formula	space group	case	lab value	theory	remark	result
V2W5C2N5	P3m1	Ti substituting for W (site 3 of 5), 20% Ti	-	PBEsol	-	mean density of states in a window of roughly ±0.4 eV centred on EF 0.433 states/eV per atom
hexagonal intermetallic Ta2VFe3	P63/mmc	-	-	PBEsol+SOC	-	mean density of states in a window of roughly ±0.4 eV centred on EF 1.309 states/eV per atom; highest spin magnetic moment among all atomic sites 0.797 μB; max. abs. orbital moment on a single atom 0.064 μB
B-Ta2O5	-	neutral O self-interstitial, 28-site supercell, μ_Ta at the Ta-rich limit	-	optB86b-vdW	doubtful: it includes the strain energy of another functional's geometry	E_form 5.72 eV
orthorhombic barium tin oxide BaSn2O3	Pca21	N at the O position (site 2 of 3), sublattice concentration 1/12	-	r2SCAN	doubtful	calculated electronic gap between occupied and empty levels 0.170 eV
tetragonal Rb2AsOF5	I4mm	-	-	PBEsol	-	GH 7.77 GPa; isotropic Young's modulus in the Voigt–Reuss–Hill (VRH) scheme 20.35 GPa; elastic stiffness constant C11 29.14 GPa; elastic stiffness constant C12 12.31 GPa; elastic stiffness constant C13 12.71 GPa
monoclinic sodium thallium bromide Na3Tl2Br5	C2/m	-	-	PBEsol	-	incompressibility 20 GPa
tetragonal calcium copper zinc germanide Ca2Cu4ZnGe3	P-4m2	neutral Zn-on-Cu antisite (site 2 of 3), 30-atom cell, μi = μi(pure element)	-	PBEsol	-	E_form -0.07 eV
orthorhombic intermetallic V15Co	Cmmm	neutral vanadium monovacancy (site 3 of 7), 32-site supercell, μ_Co at the Co-rich limit	-	HSE06	doubtful: it includes the strain energy of another functional's geometry	E_form 2.10 eV
orthorhombic NaNpCO5	Pmn21	neutral O monovacancy (site 3 of 4), 32-site supercell	-	LDA+U	-	calculated electronic gap between occupied and empty levels 0.986 eV
TaVMoRu	P4mm	Ti substituting for Mo, 1 in 8	-	HSE06	-	mean density of states in a window of roughly ±0.4 eV centred on EF 0.388 states/eV per atom
Pt3TeSe5	Cm	-	-	TM	-	mean density of states in a window of roughly ±0.4 eV centred on EF 0.273 states/eV per atom
tetragonal intermetallic MgHfZn	P4/nmm	(100) facet, t_film = 8.0 Å	-	HSEsol+SOC	-	calculated E_gap 0.00 eV
hexagonal MgB2	-	Ti at the Mg position, sublattice concentration 1/8	-	LAK	doubtful: it includes the strain energy of another functional's geometry	ΔE_sub -2.25 eV
In3Ga3N4As2	Cm	neutral In-on-Ga antisite (next to 4 N), 36-atom cell, from the pure elements	-	r2SCAN+SOC	doubtful: it includes the strain energy of another functional's geometry	E_form -0.29 eV
Sc3C	R-3m	(11-20) surface, 6.5 Å film	-	r2SCAN+rVV10	doubtful: it includes the strain energy of another functional's geometry	γ_surf 1.66 J m⁻²
rhombohedral indium telluride In3Te4	R-3m	-	-	LDA	-	mean density of states in a window of roughly ±0.4 eV centred on EF 0.273 states/eV per atom
Nb2Co2In	P4/mbm	(100) surface, 3.5 Å film	-	r2SCAN+SOC	-	net spin moment 0.69 μ_B/atom
KLiMnCl6	P312	(11-20) surface, 12.5 Å film	-	HSE06	doubtful: the cell's symmetry or starting geometry may have kept it from a lower structure	highest spin magnetic moment among all atomic sites 3.242 μB
ZnSnSb2	I-42d	-	a = 6.28, c = 12.56 Å (chalcopyrite)	r2SCAN	-	lattice parameter along the a axis 6.312 angstrom; c lattice constant 12.67 angstrom
Pd2In3	P-3m1	Sn substituting for Pd, 1 in 12	-	r2SCAN+rVV10	doubtful	mean density of states in a window of roughly ±0.4 eV centred on EF 0.234 states/eV per atom
Y3Zn9Al2	C2/m	neutral Zn vacancy (8-fold site), 28-atom cell	-	HISS	-	mean density of states in a window of roughly ±0.4 eV centred on EF 0.393 states/eV per atom
intermetallic Au3Ga2Al	-	thin film exposing the (001) face, thickness ≈ 10 Å, indexed as {001} in the underlying tetragonal cell, Ag substituted for the outermost Au	-	PBEsol	-	⟨dNN⟩ 2.604 angstrom; height difference Δz between the highest and lowest atoms 8.693 angstrom; shortest interatomic distance between a substituted site and the remainder of the film 2.540 angstrom
orthorhombic intermetallic Ca2MgNi2	Immm	(100) facet, t_film = 12.4 Å	-	r2SCAN+rVV10	-	calculated E_gap 0.00 eV
cubic perovskite BaNbO3	Pm-3m	-	-	PBEsol+DMFT	-	highest long-lived on-site d-electron moment in the paramagnetic (PM) phase 0.209 μB; largest unscreened (instantaneous) d-shell local moment 1.489 μB
anatase HfO2	I41/amd	(110) surface, 8.4 Å film	HfO2 (phase not stated): electron affinity 2.5 eV	PBEsol	-	E_vac − E_CBM 2.48 eV
TiAgIn	C2/m	(100) surface, 14.3 Å film	-	HSE06	-	calculated E_gap 0.00 eV
tetragonal Mg2SeS	P4/mmm	-	-	MACE-MPA-0+D3(BJ) (machine-learned potential)	-	atomic volume 18.5 Å³ per atom
Na2MgSnSe4	I-4	(100) surface, 10.3 Å film	-	HSE06	-	calculated E_gap 2.64 eV
tetragonal Ti2NbCN2	I4/mmm	(110) facet, t_film = 8.6 Å	-	HSE06	-	calculated E_gap 0.00 eV
Pd9In2Sb	P4/mmm	Zn substituting for In, 1 in 8	-	r2SCAN	-	lattice parameter along the a axis 3.989 angstrom; c lattice constant 12.02 angstrom; mean distance between the dopant and its 12 nearest neighbours 2.790 angstrom; atomic volume change ΔΩ/Ω0 -0.708 %
tetragonal intermetallic Nb2Pt	I4/mcm	(101) facet, t_film = 6.0 Å	-	HISS	-	workfunction 4.37 eV
orthorhombic potassium gallium hydride KGaH2	Cmcm	(001) facet, t_film = 4.5 Å	-	HISS	doubtful: it includes the strain energy of another functional's geometry	γ_surf 0.43 J m⁻²